Calculated properties

KNaNiF4 in Fmm2, -1% biaxial strain in the (110) plane / r2SCAN / V/N: 14 Å3/atom
Hf$_2$TiVO$_8$ in Cm, -2.25% axial strain in the [001] direction / r2SCAN / first-shell O bond distance (max.): 2.512 angstrom / mean strain normal to the load axis: 0.726 %
YCoNb$_2$O$_8$ in P2/c / r2SCAN / calculated band gap on the k-point mesh, which may exceed the true gap (0 if below 0.1 eV): 0.98 eV
NbSnS$_2$Se$_2$ in P2/m, -0.8% (100) biaxial strain / PBE+D3(BJ) / calculated band-gap energy: 0.0 eV
PbSiCSn in P3m1, with the lattice vectors of GeSiCSn / PBE / nearest-neighbor distance averaged over all atoms: 2.094 angstrom / average nearest-neighbor distance at the 4-coordinate Pb site: 2.545 angstrom
Mn$_4$SnSiO$_8$ in I$\bar{4}$m2 / r2SCAN / maximum spin magnetic moment on a single atom: 4.500 Bohr magnetons
BaPbPI in Pmm2 / PBE / unit-cell parameter a: 4.391 angstrom / cell length b: 5.250 angstrom / cell length c: 8.490 angstrom / density ρ: 4.263 g cm⁻³ / nearest-neighbor distance averaged over all atoms: 2.994 angstrom
SnSiO4 in Cmmm, -3% biaxial strain in the (001) plane, other dimensions held / SCAN / E(ε) − E(0): 36.74 meV per atom / mean in-plane stress σ$_∥$ (positive = tensile): -20.85 GPa
CsRbSnBr6 in F-43m / HSE06 / calculated band-gap energy: 2.4 eV
LiSbSe$_2$ in Cm, +3% equibiaxial strain in (001), other strain components zero / r2SCAN / calculated min. direct gap: 0.214 eV
HfSSe, atomically thin sheet / PBEsol / softest optical mode frequency at q = 0 (negative if unstable): 108.0 1/cm
AlSi$_2$O$_6$ in C222, -3% (001) biaxial strain / PBEsol / first-shell O bond distance (max.): 1.731 angstrom / strain along the (001) plane normal: 4.077 %